{"compound": "hydroxylated anatase TiO₂(001) at a terminal OH coverage of 4.7 nm⁻²", "system": "Ti atom (in C4H13N2OTi; bonded to O and 2 N, and to O of the surface) of the adsorbed product of the step O-Ti(NMe2)3* + OH → O-Ti(NMe2)2(OH)* + NMe2 (earlier: Ti(NMe2)4 binds at O-H and loses NMe2 as HNMe2), adsorption density 0.78 nm⁻²", "method": "PBEsol ΔSCF on r2SCAN+rVV10 geometries", "remark": "its lab check passed, but had no case like this; the real surface's full reconstruction is left out; the product may have lower forms; less sure for a transition metal in a compound", "core-level Ti 2p3/2 binding-energy shift (relative to the substrate's own line) [eV]": -1.87}